Simulation summary

[LDA] RbK3Na2As2(11-20) surface (space group #156), 8.0 Å thin film (remark: doubtful: it includes the strain energy of another functional's geometry): specific surface energy = 0.38 J m⁻²
[r2SCAN] ScPdAu4(010) surface (space group #12), 4.3 Å thin film: specific surface energy = 1.20 J m⁻²
[optB88-vdW] HfZrRuRh (space group F-43m), (110) surface, 4.6 Å film (remark: doubtful: it includes the strain energy of another functional's geometry): specific surface energy = 1.86 J m⁻²
[HSE06] Sr3Al2Sn2(100) surface (space group #71), 6.7 Å thin film (remark: doubtful: it includes the strain energy of another functional's geometry): specific surface energy = 0.89 J m⁻²
[r2SCAN] WCrFeAl(110) surface (space group #216), 6.2 Å thin film (remark: doubtful): specific surface energy = 2.22 J m⁻²
[r2SCAN+rVV10] KNaCdSnS4(100) surface (space group #82), 10.5 Å thin film: specific surface energy = 0.47 J m⁻²
[HSE06] La2OSe2(110) surface (space group #36), 8.0 Å thin film (remark: doubtful: it includes the strain energy of another functional's geometry): specific surface energy = 0.77 J m⁻²
[optB88-vdW] Mg2Sc2Ir4B (space group I4/mmm), (101) surface, 9.4 Å film (remark: doubtful: it includes the strain energy of another functional's geometry): specific surface energy = 1.56 J m⁻²